Computed values

| crystal | symmetry | system | theory | mean nearest-neighbour distance [Å] | height difference between the highest and lowest nuclei in the film [Å] | shortest nearest-neighbor distance [Å] |
|---|---|---|---|---|---|---|
| monoclinic Sr2PtZn | P21/m | (100) facet, film thickness 5.8 Å | r2SCAN | 2.830 | 3.487 | 2.607 |
| LaO3 | Cmcm | (100) surface, 10.1 Å film | r2SCAN | 1.789 | 8.987 | 1.288 |
| rhombohedral CdGa4Sb4S | R3m | (11-20) facet, film thickness 4.3 Å | HSE06 | 2.523 | 2.870 | 2.248 |
| tetragonal PbB2Se4 | I422 | (100) facet, film thickness 7.4 Å | HSE06 | 2.191 | 6.045 | 2.044 |